AgCrTe$_{2}$ [#166] was studied in PBEsol, where its density of states within about 0.2 eV of the Fermi energy equals 0.184 states/eV per atom, its avg. Fermi velocity v$_{F}$ equals 3.212 10⁵ m/s, its spin polarisation in the vicinity of the Fermi level equals 56.71 % and its maximum local spin moment equals 3.015 Bohr magnetons.

TiTaCN [#160] was studied in PBEsol, where its density of states within about 0.2 eV of the Fermi energy equals 0.324 states/eV per atom and its avg. Fermi velocity v$_{F}$ equals 6.894 10⁵ m/s.

Within vdW-DF, the (100) Ru$_{6}$Pt surface [#12] (8.8 Å film) is found to have a density of states within about 0.2 eV of the Fermi energy of 1.322 states/eV per atom.

Within r2SCAN+SOC, the (010) TaNbMoP$_{3}$ surface [#38] (8.1 Å film) (remark: doubtful: the cells may differ in a second way, such as a distortion that only some of them made, so their differences needn't come from the stated change) is found to have a density of states within about 0.2 eV of the Fermi energy of 0.606 states/eV per atom.

A (11$\bar{2}$0)-oriented film of Sc$_{2}$InS (about 9 Å thick (on the ordered crystal's own axes), with O for the outermost S) was studied in HSEsol, where its density of states within about 0.2 eV of the Fermi energy equals 0.474 states/eV per atom.

Within rev-vdW-DF2, BaPt$_{2}$As [#122] is found to have a density of states within about 0.2 eV of the Fermi energy of 0.330 states/eV per atom.

the (010) NbVSb$_{4}$ surface [#8] (5.4 Å film) was studied in HISS, where its density of states within about 0.2 eV of the Fermi energy equals 0.482 states/eV per atom.

Within HSE06, the (001) Sc$_{5}$S$_{2}$ surface [#15] (6.2 Å film) is found to have a density of states within about 0.2 eV of the Fermi energy of 0.761 states/eV per atom.

Within EV93, the (001) Mg$_{2}$Pd$_{3}$Zn$_{4}$ surface [#12] (15.0 Å film) is found to have a density of states within about 0.2 eV of the Fermi energy of 0.323 states/eV per atom.

Within HSE06, the (11$\bar{2}$0) Nb$_{2}$GaC MAX phase surface (7.8 Å film) is found to have a density of states within about 0.2 eV of the Fermi energy of 0.454 states/eV per atom.

Within WC, the (010) surface of Pt5AgZn6 [Cmmm] (6.0 Å film) is found to have a density of states within about 0.2 eV of the Fermi energy of 0.307 states/eV per atom.

Within HSE06, the (110) La$_{2}$ZnIn surface [#123] (13.3 Å film) is found to have a density of states within about 0.2 eV of the Fermi energy of 0.781 states/eV per atom.